First-principles data

crystal  symmetry  method  remark  mixing energy relative to Rh2CdPb3 and Rh2CdGe3 in the Fmm2 structure [meV per atom]
orthorhombic CdGePb2Rh2  Fmm2  DFT-LDA  doubtful: the cell and its end members may not have kept one structure  56.85